Calculated properties

| Crystal | Symmetry | Case | Theory | Calculated widest gap near the Fermi level [eV] | Calculated gap between filled and empty levels [eV] |
|---|---|---|---|---|---|
| tetragonal ordered K₀.₅Na₀.₅LiS | P4mm, #99 | neutral missing Li atom (V_{Li}), 24-atom host supercell | PBEsol | 2.688 | 0.000 |
| monoclinic Si₂GeN₄ | P2₁/m, #11 | - | HSE06 | 5.316 | 5.316 |
| tetragonal BeCd₃Te₄ | I4̄2m, #121 | - | HSE06 | 2.041 | 2.041 |
| tetragonal CsKPdH₄ | I4̄m2, #119 | - | HSE06 | 3.607 | 3.607 |